DFT results

Y5Ir4Ni intermetallic (P4/mmm, tetragonal), (110) surface, 9.4 Å slab by r2SCAN -> work function 3.53 eV
MgMoF6 (C2/m), O substituting for F (site 1 of 2), 1 in 24 by vdW-DF-C09 -> net spin moment of the cell 7 μB, largest spin moment on one atom 1.581 μB
Fe7Ga3 intermetallic (P-1, triclinic), point defect Cd_Ga (next to 12 Fe), substituted fraction x = 1/9 by PBEsol -> density of states within about 0.4 eV of the Fermi level 0.739 states/eV per atom, spin polarisation near the Fermi level -37.96 %, net spin moment of the cell 46.34 μB, largest spin moment on one atom 2.373 μB
CaTiF5 (calcium titanium fluoride) (C2/c, monoclinic), point defect Pb_Ti, with 16.7% lead by r2SCAN+rVV10 (remark: doubtful: this method may have relaxed the cell to another structure than the given one) -> largest spin moment on one atom 0.734 μB
Zr2Co2Sn intermetallic (P4/mbm, tetragonal), (101) surface, 11.9 Å slab by HSE06 (remark: doubtful: it includes the strain energy of another functional's geometry) -> surface energy 1.94 J/m2
PbCl2-type EuCl2, point defect V_Cl^0 (3-fold site), simulation box of 24 atoms by PBEsol -> mean outward shift of the defect site's first shell of neighbours 0.005 Å, largest shift of a host atom 0.087 Å
hexagonal YGaO3 (P63cm), Cd substituting for Ga, 1 in 6 by r2SCAN -> net spin moment of the cell 1 μB, largest spin moment on one atom 0.190 μB
ScHf2Zn9 intermetallic, film with its surfaces parallel to the (100) planes, roughly 8 angstroms thick, using the ordered phase's crystallographic axes, outermost zinc atoms replaced by gallium by HSE06 -> density of states within about 0.2 eV of the Fermi level 0.576 states/eV per atom